First-principles data

Task: estimate the r2SCAN+rVV10 result for a full inhibitor layer of butylphosphonic acid (bound by BuPO3H2 → PC4H10O3* + H*) on AlN(0001) with three NH2 and one NH3 per four surface Al atoms (1.00 nm² cell, 4.0 molecules per nm²) (remark: some protons have moved; the polar slab has an unscreened field; this layer may not form).
Answer: mean Bader charge of a molecule's largest adsorbed fragment -0.61 e and change in the cell's dipole moment from the uninhibited surface (positive if its positive end points outward) -1.08 e Å